{"formula": "O at the fcc Au Σ5 (210)[001] symmetric tilt GB", "case": "area per solute atom of 0.76 nm²", "xc": "DFT (r2SCAN)", "remark": "not checked against measurements", "segregation energy to the free surface from an interstitial site in bulk gold, solute left where cleavage leaves it (negative if bound) [eV]": -1.28}